* Hf3Mo4N7 (space group C2/m): HSE06 average volume per atom 10.8 A^3/atom
* Hg₂Cd₃Se₄Te (space group No. 44): r²SCAN average volume per atom 30.3 A^3/atom
* InLaS₂ (space group No. 166), pressurized to 0.5 GPa: TM average volume per atom 27.9 A^3/atom
* Pd₃RuGe₂Si₂ (space group No. 99): r²SCAN average volume per atom 14.6 A^3/atom
* GaAlBSb3 (space group Cm): SCAN average volume per atom 24.8 A^3/atom
* Nb₂FeCa₃O₉ (space group No. 164): PBEsol average volume per atom 12.2 A^3/atom
* InCoFe (space group No. 194): PBEsol average volume per atom 13.8 A^3/atom
* NiFr₂F₆ (space group No. 225): PBEsol average volume per atom 20.3 A^3/atom